crystal	space group	case	theory	remark	result	observed
BSiGeP	Cc	-	PBEsol	-	calculated bandgap 0.34 eV	-
tetragonal BaHLiO	P4/nmm	-	PBEsol	-	formation energy per atom -1.57 eV per atom	-
rhombohedral As5B2In3	R3m	-	TASK	-	calculated bandgap 0.00 eV	-
Zr2Ti3VO2	Imm2	-	r²SCAN	-	formation energy per atom -1.46 eV per atom	-
orthorhombic Ag2Ca3Zn	Cmmm	-	LDA	-	calculated bandgap 0.00 eV	-
rhombohedral ordered TiPdGe0.5Si0.5	R3m	-	r²SCAN	-	cell volume per atom 16.9 Å^3/atom	-
monoclinic Ba2Cd2Cu2S5	C2/m	-1% [001] uniaxial strain	PBEsol	-	strain energy 0.457 meV atom⁻¹; axial stress under uniaxial loading (tensile positive) -0.674 GPa	-
Sr3SeTe2	P-3m1	-	HSE06	-	calculated bandgap 2.39 eV	-
orthorhombic Si2V	Cmcm	-	r²SCAN	without LO-TO splitting	highest phonon wavenumber at q = 0 (without LO–TO splitting) 464 cm^-1	-
hexagonal AsC2GaMo4	P-6m2	-	r²SCAN	-	cell volume per atom 13.4 Å^3/atom	-
orthorhombic La2NiZn	Amm2	-	r²SCAN	-	ρ_calc 6.525 g/cm3; nearest-neighbor distance averaged over all atoms 2.786 Å; lattice parameter along the a axis 4.560 Å; b 3.926 Å; c 11.42 Å; average nearest-neighbor distance at the 7-coordinate La site 3.136 Å	-
orthorhombic BrSY	Pmmn	-	rVV10	-	calculated direct gap Eg,dir 2.729 eV	-
cubic Li3N	Pm-3m	-	r2SCAN0	-	calculated bandgap 2.60 eV	Li3N (P6/mmm): band gap = 2.2 eV (300 K)
tetragonal Cu2SnTi	P4/mmm	-	SevenNet-l3i5 (machine-learned potential)	-	formation energy per atom -0.06 eV per atom	-
zinc-blende AlAs	F-43m	+1% biaxial strain in the (111) plane, other dimensions held	GFN1-xTB (tight binding)	-	strain energy 2.051 meV atom⁻¹; average in-plane stress (tensile positive) 1.488 GPa	-
tetragonal ordered GaAs0.25P0.25Sb0.5	I-4	+1% [100] uniaxial strain	PBEsol	-	lowest zone-center optical phonon frequency (negative if imaginary) 63.30 cm^-1	-